Formula & Case & Functional & Remark & ⁶⁷Zn quadrupolar coupling constant C_Q [MHz] & Electric field gradient asymmetry parameter \\
\hline
amorphous gallium-zinc oxide (1:5 Ga:Zn) & Zn atom (bonded to 4 O; 3.05 Å from the defect) at an O vacancy holding two H (charge +2; as one H on metal and a hydroxyl; the missing O was bonded to 1 Ga and 3 Zn; nearest metals Ga at 1.7 Å, Zn at 2.1 Å, Zn at 2.1 Å, Zn at 2.3 Å and Zn at 3.4 Å) & r²SCAN & such values missed their lab check; a learned potential made the glass & 24.6 & 0.62 \\